compound & symmetry & method & result \\
\hline
Mg3CdSe4 & P-43m & r2SCAN+rVV10 shifted to the HSE06 gap & refractive index at long wavelengths 2.17; electronic permittivity 4.73; refractive index at 589 nm 2.28; Abbe number 14; onset of direct absorption at 1 per μm 3.05 eV; calculated onset above band gap 0.02 eV \\
BaLuCo4O7 & Cc & r2SCAN+U & quadrupole coupling size (Lu) 435 MHz; highest NQR line (Lu) 88.6 MHz \\
Sn$_4$Pd$_3$MgBa$_2$ & P-4m2, No. 115 & DFT (r2SCAN) & colour CIELAB (L*) 78; colour CIELAB (a*) 0.00; colour CIELAB (b*) 27; colour CIELAB (C*) 27 \\
cubic CsGeBr3 & Pm-3m & r2SCAN+rVV10 & elastic constant (C11) 61.0 GPa; elastic constant (C12) 11.6 GPa; elastic constant (C44) 12.2 GPa \\
microcline (AlKSi$_3$O$_8$) & - & DFT (r2SCAN) & electron density of states mass 0.51 m_e; effective density of conduction states at 300 K 9e+18 per cm³; distance to the next conduction band 2.49 eV; hole mass 8.5 m_e; hole density of states mass 12 m_e; effective density of valence states at 300 K 9.8e+20 per cm³ \\
SrRhO3 & I4/mcm & DFT (r2SCAN) & nearest neighbours (Rh–O) 1.98 Å; nearest neighbours (Sr–O) 2.49 Å \\
In$_2$Pd$_2$Ba & P4/nmm, No. 129 & DFT (r2SCAN) & states at the Fermi level 0.54 per eV per atom \\
RhNiBaAs$_2$ & I-4m2, No. 119 & DFT (r2SCAN) & interband ε2 (3 eV) 8.1; interband ε2 (5 eV) 6.7 \\
BeCu$_2$SiSe$_4$ & I-42m, No. 121 & DFT (r2SCAN) & calculated least direct gap slope with log volume -3.81 eV; hydrostatic bulk modulus 76.0 GPa \\
VCuRbCl$_6$ & C2, No. 5 & r2SCAN+U+rVV10 & net moment 0.1 μB/atom \\
La$_2$PS & R-3m, No. 166 & r2SCAN+rVV10 & mean interband ε2 from 800 to 2500 nm 0.50 \\
ZnZrSc$_2$N & P4/mmm, No. 123 & DFT (r2SCAN) & field gradient Vzz (N) -0.41 ×10²¹ V/m²; field gradient's asymmetry (N) 0.00; quadrupole coupling size (N) 0.203 MHz; highest NQR line (N) 0.153 MHz \\
CoNiSi & Pnma & DFT (r2SCAN) & net moment 0.0 μB/atom \\
Sn$_3$Sb$_4$ & R-3m, No. 166 & r2SCAN+rVV10 & interband ε2 (3 eV) 5.5; interband ε2 (5 eV) 3.3 \\
NiAl2 & I4/mcm & DFT (r2SCAN) & volume 14 Å³/atom \\
In$_5$RbS$_8$ & C2/m, No. 12 & r2SCAN shifted to the HSE06 gap & calculated onset above band gap 0.37 eV; onset of direct absorption at 10 per μm 3.02 eV; direct absorption at 589 nm 0.00 per μm; efficiency of an ideal solar cell 0.5 μm thick by direct absorption 7.6 % \\